First-principles data

PET-OMAD-S (machine-learned potential) gives Ga2 Rh1 (I4/mcm, No. 140) a GH of 39.26 GPa, a Hill-averaged Young's modulus of 104.2 GPa, an elastic modulus C11 of 125.2 GPa, an elastic modulus C12 of 94.32 GPa, an elastic modulus C13 of 65.52 GPa and an elastic modulus C33 of 208.9 GPa.
PET-OMat-S (machine-learned potential) gives GaIn4As5 (Imm2) a GH of 27.07 GPa, a Hill-averaged Young's modulus of 68.82 GPa, a highest Γ-point phonon frequency of the simulation cell of 228.2 cm⁻¹, a VRH Poisson's ratio of 0.271, an empirically estimated Vickers hardness of 4.087 GPa and a longitudinal wave speed cL in a polycrystal of 4.041 km/s.
PET-OMat-S (machine-learned potential) gives Ni9Fe2Sn (Immm) a GH of 77.18 GPa, a Hill-averaged Young's modulus of 201.8 GPa, a highest Γ-point phonon frequency of the simulation cell of 270.5 cm⁻¹, an enthalpy of mixing ΔH_mix from the I4/mmm end members Ni₃Sn and Ni₃Fe of 22.75 meV atom⁻¹, a VRH Poisson's ratio of 0.307 and a longitudinal wave speed cL in a polycrystal of 5.552 km/s.
MACE-MPA-0 (machine-learned potential) gives Fe1 Ta2 Zn3 (R-3m, No. 166) (remark: not the ground state) a GH of 74.34 GPa, a Hill-averaged Young's modulus of 193.8 GPa, an elastic modulus C11 of 242.0 GPa, an elastic modulus C12 of 118.2 GPa, an elastic modulus C13 of 122.7 GPa and an elastic modulus C33 of 271.8 GPa.
PET-MAD-S 1.6 (machine-learned potential) gives Cs2 H2 S1 (C2/c, No. 15) a GH of 5.94 GPa, a Hill-averaged Young's modulus of 15.80 GPa, a VRH Poisson's ratio of 0.330, a longitudinal wave speed cL in a polycrystal of 2.563 km/s, an aggregate shear-wave velocity VS of 1.290 km/s and an elastic Debye temperature θD of 142.0 K.
Stillinger-Weber (force field) gives Cd6 S3 Se2 Te1 (R3m, No. 160) a GH of 32.22 GPa, a Hill-averaged Young's modulus of 80.83 GPa, an elastic modulus C11 of 98.40 GPa, an elastic modulus C12 of 34.08 GPa, an elastic modulus C13 of 30.74 GPa and an elastic modulus C33 of 105.5 GPa.
MACE-MPA-0 (machine-learned potential) predicts that ScZrCuZn (P4mm) has a GH of 40.44 GPa, a Hill-averaged Young's modulus of 104.6 GPa, an elastic modulus C11 of 115.9 GPa, an elastic modulus C12 of 62.34 GPa, an elastic modulus C13 of 71.46 GPa and an elastic modulus C33 of 118.4 GPa.
PET-OMat-S (machine-learned potential) gives B1 Ca1 Ir2 P1 (I4mm, No. 107) a GH of 68.51 GPa, a Hill-averaged Young's modulus of 159.6 GPa, an elastic modulus C11 of 298.6 GPa, an elastic modulus C12 of 129.6 GPa, an elastic modulus C13 of 30.52 GPa and an elastic modulus C33 of 45.90 GPa.
PBEsol gives InAl2P2Sb (Cm) a GH of 34.90 GPa, a Hill-averaged Young's modulus of 89.35 GPa, a VRH Poisson's ratio of 0.280, an empirically estimated Vickers hardness of 5.270 GPa and a longitudinal wave speed cL in a polycrystal of 5.370 km/s.
PET-MAD-S 1.6 (machine-learned potential) predicts that Al1 Ir2 Nb1 Sr1 (I-4m2, No. 119) has a GH of 49.86 GPa, a Hill-averaged Young's modulus of 131.8 GPa, an elastic modulus C11 of 173.6 GPa, an elastic modulus C12 of 98.82 GPa, an elastic modulus C13 of 90.31 GPa and an elastic modulus C33 of 208.0 GPa.
SevenNet-l3i5 (machine-learned potential) predicts that CoNbVO6 (P1) has a GH of 34.17 GPa, a Hill-averaged Young's modulus of 90.22 GPa, a VRH Poisson's ratio of 0.320, a longitudinal wave speed cL in a polycrystal of 5.356 km/s, an aggregate shear-wave velocity VS of 2.754 km/s and an elastic Debye temperature θD of 398.5 K.
PBEsol gives Mg4Hg2Se4TeS (Cm) a GH of 13.83 GPa, a Hill-averaged Young's modulus of 37.70 GPa, a VRH Poisson's ratio of 0.363, a longitudinal wave speed cL in a polycrystal of 3.618 km/s and an aggregate shear-wave velocity VS of 1.676 km/s.
MACE-MPA-0 (machine-learned potential) gives ordered Ca₄NBiTe₀.₅Se₀.₅ (Amm2, No. 38) a GH of 31.35 GPa, a Hill-averaged Young's modulus of 76.59 GPa, a VRH Poisson's ratio of 0.222, a longitudinal wave speed cL in a polycrystal of 4.455 km/s, an aggregate shear-wave velocity VS of 2.664 km/s and an elastic Debye temperature θD of 295.8 K.
MACE-MPA-0 (machine-learned potential) predicts that YRu2GaSi (I4mm) has a GH of 51.67 GPa, a Hill-averaged Young's modulus of 134.0 GPa, an elastic modulus C11 of 180.8 GPa, an elastic modulus C12 of 82.05 GPa, an elastic modulus C13 of 75.92 GPa and an elastic modulus C33 of 161.0 GPa.
MACE-MPA-0 (machine-learned potential) gives As1 Co4 Ge3 La2 (Amm2, No. 38) a GH of 59.84 GPa, a Hill-averaged Young's modulus of 151.5 GPa, a VRH Poisson's ratio of 0.266, a longitudinal wave speed cL in a polycrystal of 4.891 km/s, an aggregate shear-wave velocity VS of 2.763 km/s and an elastic Debye temperature θD of 355.3 K.
PET-OMat-S (machine-learned potential) predicts that Sr2CaO3 (P-3m1) has a GH of 58.17 GPa, a Hill-averaged Young's modulus of 143.2 GPa, an elastic modulus C11 of 163.3 GPa, an elastic modulus C12 of 51.39 GPa, an elastic modulus C13 of 49.90 GPa and an elastic modulus C33 of 170.3 GPa.